First-principles data

r²SCAN gives an O atom (bonded to 1 In, 1 Ga and 2 Zn; 2.99 Å from the defect) at an O vacancy (charge +2; the missing O was bonded to 2 In and 2 Zn; nearest metals Zn at 1.6 Å, Zn at 1.9 Å, In at 2.5 Å, In at 2.6 Å and Ga at 3.0 Å) in a-InGaZnO4 (cooling rate 270 K/ps) (remark: such values missed their lab check; a learned potential made the glass; includes a lasting rearrangement of the glass) a C_Q (e²qQ/h) of ¹⁷O of -3.08 MHz and an EFG tensor asymmetry of 0.89.